When the (100) surface plane of LaTiGe (lanthanum titanium germanide) in P4/nmm, no. 129 (d_slab = 6.2 Å) is calculated with MACE-MPA-0 (machine-learned potential), the surface energy is 1.17 J/m².
We ran PET-OMat-S (machine-learned potential) on Zr2TiFe2Cu in I4/mmm and found that its transverse speed of sound in a polycrystal is 2.331 km/s and its elastic Debye temperature is 313.4 K.